Computed values

* CuAu-I ordered InGaAs2 [P-4m2], Pt migration by the interstitial mechanism, an ordered alloy, path: the lowest for long-range travel, charge 0: r²SCAN (remark: a rival form or path lies close; it may have changed its form; not checked against measurements) Em at -2% biaxial (001) in-plane strain 0.592 eV, Em at +2% biaxial (001) in-plane strain 0.762 eV, Em under uniaxial stress along [100] (tetragonal axes) at -1% strain, most favourable orientation 0.650 eV
* β-trisilicon tetranitride, H_i-V_Si pair, net spin 0 μB at charge -1 and 1 μB at charge -2, in a metastable form at charge -2: DD-r2SCAN + one-dimensional multiphonon theory with HSE06 coupling (remark: a lower electronic state was found; one charge is never the lowest (negative U); one vibration describes it poorly; near or past the s-wave limit, so it only shows fast capture; such values missed their lab check badly, and real capture can be far faster) direct non-radiative multiphonon capture cross-section for holes at 300 K, defect initially in charge state -2 6.1e-14 cm²
* amorphous Ga-Zn oxide (Ga:Zn = 1:5), Zn atom (bonded to 4 O at 1.86 to 2.22 Å), defect-free, quenched sample 5: r2SCAN with semicore states (remark: such values missed their lab check; a learned potential made the glass) ⁶⁷Zn NMR quadrupolar coupling parameter C_Q -41.8 MHz
* the reaction Mo((CH3)3CN)2(N(CH3)2)2* → Mo((CH3)3CN)(N(CH3)2)2* + (CH3)3CN* on Mo(321) precovered with 7.8 H per nm², 1.67 nm² cell: r2SCAN+rVV10//rev-vdW-DF2 (remark: the same calculation in rev-vdW-DF2 missed its lab check on clean surfaces' barriers) barrier height from the adsorbed reactant to the transition state 0.22 eV, apparent activation energy relative to the gas-phase reactant -4.51 eV
* amorphous form of Ga2O3, O atom (bonded to 3 Ga at 1.81 to 1.89 Å), defect-free, quenched sample 6: LAK on r2SCAN geometries (remark: such values missed their lab check; a learned potential made the glass) ¹⁷O quadrupolar coupling constant C_Q 5.41 MHz
* amorphous In-Ga-Zn oxide (In:Ga:Zn = 2:3:1), O atom (bonded to 3 In and 1 Ga; to 2 In and 1 Ga without the defect; 3.40 Å from the defect) at an O vacancy (charge +2; the missing O was bonded to 1 In and 2 Ga; nearest metals In at 2.0 Å, Ga at 2.3 Å, Ga at 2.5 Å, Ga at 3.5 Å and Ga at 3.7 Å): r²SCAN (remark: such values missed their lab check; a learned potential made the glass; includes a lasting rearrangement of the glass) ¹⁷O quadrupolar coupling constant C_Q -2.64 MHz, η (EFG) 0.24
* reaction 2 NiCp(NO)(g) + 3/2 [AlCl3]2(g) + 15/2 H2(g) → Ni2Al3(s) + 2 CpH(g) + N2(g) + 9 HCl(g) + 2 H2O(g): ωB97M(2) with measured sublimation enthalpies and rev-vdW-DF2's formation energy of the solid (remark: the same calculation in ωB97M-V missed its lab check) enthalpy of reaction at 298 K 3.89 eV
* (110) ZnF2 surface, reaction Zn(NMe3)* + NMe3(g) → Zn(NMe3)2* at a top Zn atom (originally bonded to 5 F), 1.65 nm² cell: rev-vdW-DF2//r2SCAN+rVV10 (remark: not checked against measurements; a state may be metastable) ligand-uptake reaction energy 0.19 eV
* (101) surface of α-cristobalite SiO2 bearing 4.9 single silanols per nm², with 0.6 HCl per nm² added, recoil ejection of H2O from the surface, kick along the outward normal to the group H2O as a whole, which has no covalent bonds to the surface and whose O lies 0.34 Å below the highest atom, 1.63 nm² cell at 0 K: r2SCAN molecular dynamics (remark: not checked against measurements; may be off, as the trajectory didn't conserve energy well; the threshold for a recoil of one of its atoms alone could be quite different) min. recoil energy required for ejection 0.689 eV, recoil threshold energy normalised by the frozen-atom removal energy 0.98
* indium zinc oxide (amorphous, 1 In per 2 Zn), Zn atom (bonded to 4 O; 2.52 Å from the defect) at an O vacancy (charge +2; the missing O was bonded to 2 In and 2 Zn; nearest metals In at 2.4 Å, Zn at 2.5 Å, Zn at 2.7 Å, In at 2.8 Å and Zn at 2.9 Å): LAK on r2SCAN geometries (remark: such values missed their lab check; a learned potential made the glass; includes a lasting rearrangement of the glass; the sign means little, as η is near 1) ⁶⁷Zn NMR quadrupolar coupling parameter C_Q -27.9 MHz
* bare, unpassivated (001) surface of the C54 polymorph of TiSi2, surface Si atom (bonded to 2 Si and 2 Ti, and to C of the adsorbate; level with the adsorbate-free surface's top heavy atom; one of 2 alike) beside reacted CF (split into C (on Si and Ti) and F (on Ti)), coverage 0.64 per nm²: RPBE ΔSCF on r2SCAN+rVV10 geometries (remark: its lab check passed, but had no case like this; the thin slab distorts; the surface is metastable, as it has a lower form; other products may be lower) BE(Si 2p3/2) relative to the Fermi edge with single-line experimental calibration 99.65 eV, Si 2p3/2 core-level shift with respect to the substrate line 0.57 eV
* bare CoSi2(111), ending in a Si-Co-Si trilayer, ordered monolayer of the thiol C10H5F17S (R-SH → RS* + ½ H2, R = 1H,1H,2H,2H-perfluorodecyl), 2.34 molecules per nm², 2 per cell: rev-vdW-DF2 (remark: not checked against measurements) SAM formation energy per molecule vs the unfunctionalized surface and gas-phase precursor (negative if exothermic) -2.08 eV, ΔE_rxn per unit area (vs uncoated surface + gas, negative if exothermic) -4.9 eV/nm², WF of the uncoated surface 5.31 eV
* amorphous In-Ga oxide (In:Ga = 1:1), In atom (neighbours O at 2.09, 2.11, 2.11 and 2.14 Å; H at 1.99 Å; nearest metal In at 3.14 Å; 1.99 Å from the defect) at an O vacancy holding one H (charge 0; as H on metal; the missing O was bonded to 1 In and 2 Ga; nearest metals In at 2.1 Å, Ga at 2.1 Å, Ga at 2.2 Å, Ga at 3.1 Å and In at 3.4 Å): HSE06 on r2SCAN geometries (remark: not checked against measurements; a learned potential made the glass; this method's Ga and In couplings were 30 to 70% too small in two measured radicals; the isotropic part lacks core polarization; this form is never the stable one in HSE06) isotropic hyperfine interaction with the indium-115 nucleus 92.0 MHz, ¹¹⁵In hyperfine coupling tensor principal component (smallest in magnitude) 85.0 MHz, middle eigenvalue of the In-115 hyperfine matrix (ordered by magnitude) 85.0 MHz, largest-magnitude principal value of the ¹¹⁵In hyperfine tensor 106 MHz
* zero-bias junction of FE Hf0.5Zr0.5O2(001) (Pca2_1) with O-terminated RuO2(100) on both sides, 8 cation planes thick, ordered alloy, rutile RuO2 strained to fit the film, abrupt single-domain model, polarization counted from cubic fluorite, with 1/2 N added for each outermost cation at its top interface, polarized away from the top interface: PBEsol on r2SCAN+rVV10 geometries (remark: the same calculation in HSE06 missed its lab check; sensitive to spin) electron barrier Φe at the interface with negative bound polarization charge 2.93 eV, electron injection barrier at the electrode to which the polarization points 1.72 eV, hole Schottky barrier height with polarization pointing away from the interface 1.09 eV, Schottky barrier for holes ΦBp (P toward the contact) 2.30 eV
* N-covered Rh(111) at a coverage of 5.4 N atoms/nm², starting from the clean surface, 0.75 nm² cell: r2SCAN+rVV10 (remark: r2SCAN+rVV10's magnetism here may be an artefact) mean Bader charge (added N bonded to 3 Rh, in an hcp hollow) -0.68 e, mean N-Rh bond length (added N bonded to 3 Rh, in an hcp hollow) 1.886 Å
* the reaction RuH2(PF3)4* → RuH(PF3)4* + H* on Ru(0001) precovered with 5.7 CO per nm², 1.59 nm² cell: harmonic transition-state theory on RPBE//rev-vdW-DF2 (remark: it may split as it lands; may be too fast, as any rise to the separated fragments isn't counted; the reactant is unbound in this method, so this means little) log10 of the forward rate constant in s⁻¹ at 200 °C 11.6, log10 of the forward rate constant in s⁻¹ at 300 °C 11.8, log10 of the forward rate constant in s⁻¹ at 400 °C 12.0
* organosilicate glass (SiCOH) with CH2 as a quarter of its bridges (modelled as Si32C16O48H32), reaction Si-C + CH3OH → Si-OCH3 + H-C of one molecule with one Si-C bond, at one 1.86 Å bond picked as typical, with the attacked Si bonded to 2 O and 2 C, and the leaving C to 2 H and 2 Si at angles of 108°, 110° and 118° to the bond: r2SCAN+rVV10 (remark: barely checked against measurements; the glass is a bond-switching model; probably about 0.2 eV too low, to judge by coupled cluster on molecules) transition state energy ETS (referenced to the free gas and pristine glass) 1.73 eV, barrier to reaction from the molecule's energetically most favourable state beside the bond 2.35 eV
* sphalerite-structure AlN:(Sr,Hf) with 4.17 at.% Sr and 4.17 at.% Hf relative to all cations, stress-free, one quasi-random Al44Sr2Hf2N48 cell: r2SCAN+rVV10 (remark: not checked against measurements) energy referenced to the wurtzite polymorph 74.3 meV per formula unit
* (110) CuBr surface, reaction Cu(NH3)* + Br* → Cu vacancy + CuBr(NH3)(g) at a top Cu atom (originally bonded to 3 Br), 1.78 nm² cell: r2SCAN+rVV10 (remark: not checked against measurements; the whole slab distorted, so it may not be the real surface) energy cost of releasing the etch product from the surface into the gas phase 1.79 eV
* p(2×2) asymmetric-dimer reconstruction of clean Ge(100), C atom (bonded to H, O and 2 C) of intact adsorbed AlMe2(OiPr), coverage 0.78 per nm²: HSE06 ΔSCF on r2SCAN+rVV10 geometries (remark: not checked against measurements) EB(C 1s) − EB(C 1s of C bonded to H, O and 2 C in gaseous AlMe2(OiPr)) -0.65 eV
* the transition state of the gas-phase protolysis ReF6 + HI → ReF5I + HF, doublet path: ωB97X-D3(BJ) absolute frequency of the imaginary mode 972 1/cm, Hirshfeld partial charge summed over the first reactant's atoms -0.23 e, total spin population on the atoms of the first reactant 1.02
* amorphous GeS2, reaction Ge-S + HBr → Ge-Br + H-S of one molecule with one Ge-S bond, at one 2.22 Å bond picked as typical, with the attacked Ge bonded to 4 S, and the leaving S to 2 Ge at an angle of 106° to the bond: r2SCAN+rVV10 (remark: this method missed its lab check on reaction energies; a learned potential made the glass) ΔG_rxn (25 °C, each gas at 1 bar) 0.59 eV, ΔG_rxn (400 °C, each gas at 1 bar) 1.14 eV, ΔG_rxn (900 °C, each gas at 1 bar) 1.84 eV
* bare GaAs(110) following chlorine adsorption, 3.0 × 10¹⁴ cm⁻² Cl added, removal of one surface atom as GaCl3(g), 1.35 nm² cell: HSE06//r2SCAN+rVV10 (remark: not checked against measurements; a rebuilt layer, which a real surface needn't reach; an upper bound) lowest-energy removal cost among the sites examined, any ligands taken off the surface 3.84 eV
* clean cobalt (0001) surface, ordered monolayer of the carboxylic acid C19H38O2 (R-COOH → RCOO* + ½ H2, R = octadecyl), 5.44 molecules per nm², 2 per cell: rev-vdW-DF2 (remark: this kind of calculation missed its lab check; such changes were mostly too negative) ΔWF upon coating -1.58 eV
* transition state in the aqueous oxidation of the Si-Si bond of SiH2(SiH3)-SiH3 (a cluster model of silicon) by H2O2, no further explicit waters, etchant at 1 mol/L, one-step oxidation; at this point: 2 Si-O bonds form, Si-Si breaks and O-O breaks: ωB97M-V/SMD//B3LYP-D4 Si-Si Wiberg bond order (bond to the leaving group) 0.95, charge of the central Si in Knizia's intrinsic atomic orbital scheme 0.18 e, intrinsic atomic orbital (IAO) charge of the departing silicon 0.49 e, forming-bond Si–O Wiberg index 0.05
* pre-reaction complex for the gas-phase abstraction reaction IrCl(CO)3 + CH3 → Ir(CO)3 + CH3Cl, doublet: PW6B95-D3(BJ)//ωB97X-D3(BJ) (remark: not checked against measurements; strong spin-orbit coupling is left out) H − H(separated reactants) at 298 K -75.9 kJ mol⁻¹
* Co migration in bulk fcc Ir: PBEsol (remark: the same calculation in r2SCAN missed its lab check) substitutional Co energy relative to the most stable Co site there 0.00 eV, energy of the Co_Ir–v_Ir pair above the most favourable Co configuration there 1.91 eV
* S adatom on Pd(100): transition-state theory on PBEsol (remark: the same calculation in r2SCAN+rVV10 missed its lab check on barriers) jump rate per path along the easiest diffusion direction at 25 °C 2e-11 s⁻¹, jump rate per path along the easiest diffusion direction at 100 °C 1e-06 s⁻¹, jump rate per path along the easiest diffusion direction at 250 °C 0.24 s⁻¹, jump rate per path along the easiest diffusion direction at 400 °C 230 s⁻¹
* a-In–Ga–Zn–O with cation ratio In:Ga:Zn = 2:2:1, O atom (of a hydroxyl; neighbours Zn at 2.04 Å (which has 5 O), In at 2.23 Å (6 O), In at 2.38 Å (7 O); H at 0.970 Å; 0.97 Å from the defect) at interstitial H (charge +1; as a hydroxyl; nearest metals In at 2.5 Å, In at 2.7 Å, In at 2.7 Å, In at 2.7 Å and Zn at 2.7 Å), 1 eV broadening, energy scale calibrated to ZnO's measured peak: r2SCAN with half a core hole (remark: not checked against measurements; a learned potential made the glass; includes a lasting rearrangement of the glass) O K-edge XANES peak height (absolute cross section, peak 1 of 2) 0.80 Mb, O K-edge XAS intensity at the top of peak 2 of 2 (as a cross section) 1.35 Mb
* GaP (gallium monophosphide), Pt_Ga defect, charge -2, spin 1/2, about Cs symmetry, nucleus: P with 3 Ga at 2.31 to 2.32 Å and 1 Pt at 2.33 Å, 2.33 Å from the atom with the most spin: PBEsol on HSE06 geometries Voronoi atomic spin population ρ 0.025 electrons
* periodic (110) heterostructure of alternating BaTiO3 and BaZrO3 perovskite layers, 3 and 1 cation planes in turn, stress-free, space group Pmm2: r2SCAN+rVV10 (remark: not checked against measurements) fractional contribution of oxygen to the valence band edge 0.99, Ti contribution to the conduction band minimum 0.89, Zr contribution to the conduction band minimum 0.07
* tetragonal strontium titanium trioxide [I4/mcm, no. 140], H_i-Mg_Ti pair, charge -1: r²SCAN (remark: such values missed their lab check) initial-state ΔBE(O 1s) vs. defect-free crystal (single atom at r = 1.3 Å from defect center) 0.81 eV, initial-state ΔBE(O 1s) vs. defect-free crystal (single atom at r = 1.7 Å from defect center) -0.17 eV, initial-state O 1s core-level binding-energy shift relative to the perfect crystal, averaged over 2 atoms 2.2 Å from the defect center -0.32 eV, initial-state ΔBE(O 1s) vs. defect-free crystal (single atom at r = 2.6 Å from defect center) -0.36 eV, initial-state ΔBE(O 1s) vs. defect-free crystal (single atom at r = 2.8 Å from defect center) -0.32 eV, initial-state ΔBE(O 1s) vs. defect-free crystal (single atom at r = 3.3 Å from defect center) -0.04 eV